At the SevenNet-0 (machine-learned potential) level, a 2D slab of SbVTe3Se shows a mixing energy relative to isostructural SbVSe4 and SbVTe4 sheets of -10.84 meV/atom.